{"formula": "tetragonal Mg₂Zn₃S₄Se", "sg": "I4̄m2, tetragonal", "xc": "SevenNet-l3i5+D3(BJ) (machine-learned potential)", "formation energy per atom [eV/atom]": -1.06}
{"formula": "tetragonal Zn₃Zr₂Hf", "sg": "I4/mmm, tetragonal", "case": "I4/mmm ordering, 67% unlike pairs", "xc": "GGA-PBEsol", "formation energy per atom [eV/atom]": -0.27}
{"formula": "hexagonal Ta₅Sb", "sg": "P6̄2m, hexagonal", "xc": "r²SCAN", "formation energy per atom [eV/atom]": 0.19}
{"formula": "Al2B4SbAs5", "sg": "Cm", "xc": "SevenNet-l3i5 (machine-learned potential)", "formation energy per atom [eV/atom]": 0.04}
{"formula": "CdTiTeO6", "sg": "P-31c", "xc": "GGA-PBEsol", "formation energy per atom [eV/atom]": -1.82}
{"formula": "Ca4N2HBr", "sg": "R-3m", "xc": "rMS-RPBEl", "formation energy per atom [eV/atom]": -0.97}
{"formula": "hexagonal PbV₄C₂As", "sg": "P6̄m2, hexagonal", "xc": "LDA", "remark": "doubtful: it includes the strain energy of another functional's geometry", "formation energy per atom [eV/atom]": -0.45}
{"formula": "hexagonal ZnNb₄C₂As", "sg": "P6̄m2, hexagonal", "xc": "r²SCAN", "formation energy per atom [eV/atom]": -0.62}
{"formula": "tetragonal ZnPb₂S₃", "sg": "I4/mmm, tetragonal", "xc": "MACE-MPA-0 (machine-learned potential)", "formation energy per atom [eV/atom]": -0.48}
{"formula": "rhombohedral IrY₆S₁₂", "sg": "R3̄, rhombohedral", "xc": "r²SCAN", "formation energy per atom [eV/atom]": -1.81}
{"formula": "monoclinic Ba₂Cs₂STe₂", "sg": "C2/m, monoclinic", "xc": "r²SCAN", "formation energy per atom [eV/atom]": -1.67}
{"formula": "orthorhombic BiSnCu₂Au₂", "sg": "Cmcm, orthorhombic", "xc": "MS0", "remark": "doubtful: it includes the strain energy of another functional's geometry", "formation energy per atom [eV/atom]": -0.08}
{"formula": "cubic TlAgPdZr", "sg": "F4̄3m, cubic", "xc": "OFR2", "formation energy per atom [eV/atom]": -0.26}
{"formula": "tetragonal CdLi₅Y₄La₂", "sg": "I4/mmm, tetragonal", "xc": "r²SCAN", "formation energy per atom [eV/atom]": 0.02}
{"formula": "tetragonal CrTiN", "sg": "P4/nmm, tetragonal", "xc": "rMS-RPBEl", "formation energy per atom [eV/atom]": -1.00}
{"formula": "tetragonal Pb₂AuSrGe", "sg": "I4mm, tetragonal", "xc": "BEEF-vdW", "formation energy per atom [eV/atom]": -0.28}
{"formula": "Cs2VCl5Br", "sg": "I4mm", "xc": "r²SCAN", "formation energy per atom [eV/atom]": -1.84}
{"formula": "K2Na2PoSe", "sg": "P4/nmm", "xc": "r²SCAN", "formation energy per atom [eV/atom]": -1.18}
{"formula": "Np2Te5", "sg": "P42/nmc", "xc": "GGA-PBEsol", "formation energy per atom [eV/atom]": -0.44}
{"formula": "tetragonal AgMn₂Hf₃", "sg": "P4/mmm, tetragonal", "xc": "r²SCAN", "formation energy per atom [eV/atom]": -0.04}
{"formula": "orthorhombic RhTa", "sg": "Pnma, orthorhombic", "xc": "r2SCAN-L", "remark": "doubtful: it includes the strain energy of another functional's geometry", "formation energy per atom [eV/atom]": -0.39}
{"formula": "orthorhombic BiTi₂Sc₂Sb", "sg": "Cmmm, orthorhombic", "xc": "HSE", "remark": "doubtful: it includes the strain energy of another functional's geometry", "formation energy per atom [eV/atom]": -0.64}
{"formula": "monoclinic Na₂GeBr₃Cl₂I", "sg": "Cm, monoclinic", "xc": "r²SCAN", "remark": "doubtful: it includes the strain energy of another functional's geometry", "formation energy per atom [eV/atom]": -1.20}
{"formula": "Zr4SnSe10", "sg": "C2/m", "xc": "rev-vdW-DF2", "formation energy per atom [eV/atom]": -1.14}